Computed values

Q: What does r²SCAN+rVV10 give for (cyclopentadienyl)tris(dimethylamido)hafnium adsorbed on a full inhibitor layer of (dimethylamino)trimethylsilane (bound by SiMe3(NMe2) → SiC5H14N* + ½ H2; 1.9 per nm²) on clean Ru(0001) (supercell area of 1.57 nm²)?
A: The height of the precursor's Hf above the undisturbed layer's top heavy atom is 2.5 Å.